| Crystal | Symmetry | Case | Functional | Atomic volume [A^3/atom] |
|---|---|---|---|---|
| W₂Tl₂O₇ | P-1, No. 2 | - | r²SCAN | 16.8 |
| ZrNi₂O₅ | Cmcm, No. 63 | - | r²SCAN+U | 11.6 |
| TiMn₂O₆ | Pmn2₁, No. 31 | - | r²SCAN | 10.0 |
| CdCsAs | P-6m2, No. 187 | spin-restricted | r²SCAN+rVV10 | 34.2 |
| Zr₂AlNi₂N₅ | C2/m, No. 12 | - | r²SCAN | 11.3 |
| tellurium(II) oxide | P2₁, No. 4 | - | r²SCAN+rVV10 | 20.9 |
| KCuVOF5 | Cc | - | r²SCAN+U | 14.7 |
| Fe₁₀Ni₆O₂₁ | P-3, No. 147 | - | r²SCAN+U | 9.9 |
| YCrMoN4 | P2/m | - | r²SCAN | 12.6 |
| Cu₃SiTe | R-3m, No. 166 | - | r²SCAN+rVV10 | 16.8 |
| TaZn₂Y₂N₅ | P1, No. 1 | - | r²SCAN | 13.3 |
| MoThHgSe₆ | Pc, No. 7 | - | r²SCAN+rVV10 | 25.2 |